{"formula": "amorphous indium-zinc oxide (5:1 In:Zn)", "case": "In atom (bonded to 4 O at 2.01 to 2.15 Å), defect-free, melt-quenched sample 3", "xc": "r²SCAN with semicore states", "remark": "such values missed their lab check, which had only other elements; a learned potential made the glass", "indium-115 quadrupolar coupling C_Q [MHz]": -407}
{"formula": "amorphous In-Zn oxide (In:Zn = 2:1)", "case": "In atom (with a share of the trapped electrons; neighbours O at 2.08, 2.18, 2.24 and 2.50 Å; nearest metal In at 2.88 Å; 1.33 Å from the defect) at an O vacancy (charge 0; the missing O was bonded to 3 In; nearest metals In at 1.3 Å, In at 1.7 Å, In at 3.4 Å, Zn at 3.5 Å and In at 3.5 Å)", "xc": "LAK on r²SCAN geometries", "remark": "such values missed their lab check, which had only other elements; a learned potential made the glass; the structure isn't a minimum in HSE06; it may ionize in a larger cell; includes a lasting rearrangement of the glass", "indium-115 quadrupolar coupling C_Q [MHz]": -262, "quadrupolar asymmetry": 0.37}
{"formula": "amorphous indium gallium zinc oxide with an atomic ratio of In:Ga:Zn = 10:1:1", "case": "In atom (with a share of the trapped electrons; neighbours O at 2.06, 2.21, 2.22, 2.24 and 2.29 Å; nearest metal In at 3.03 Å; 2.75 Å from the defect) at interstitial H (charge -1; as a hydroxyl; nearest metals Zn at 2.5 Å, In at 2.6 Å, In at 2.8 Å, In at 2.9 Å and In at 3.3 Å)", "xc": "HSE06 on r²SCAN geometries", "remark": "such values missed their lab check, which had only other elements; a learned potential made the glass; it may ionize in a larger cell; metals trap two of the electrons, and in HSE06 such forms are almost never as stable as charge +1", "indium-115 quadrupolar coupling C_Q [MHz]": 192, "quadrupolar asymmetry": 0.83}
{"formula": "amorphous indium-gallium oxide (2:1 In:Ga)", "case": "In atom (with a share of the trapped electrons; neighbours O at 2.09, 2.15, 2.21 and 2.22 Å; nearest metal Ga at 2.62 Å; 3.38 Å from the defect) at an O vacancy holding one H (charge -1; as H on metal; the missing O was bonded to 2 In and 1 Ga; nearest metals In at 1.9 Å, In at 2.0 Å, Ga at 2.8 Å, In at 3.4 Å and In at 3.4 Å)", "xc": "HSE06 on r²SCAN geometries", "remark": "such values missed their lab check, which had only other elements; a learned potential made the glass; it may ionize in a larger cell; metals trap two of the electrons, and in HSE06 such forms are almost never as stable as charge +1; includes a lasting rearrangement of the glass; the sign means little, as η is near 1", "indium-115 quadrupolar coupling C_Q [MHz]": 232, "quadrupolar asymmetry": 0.95}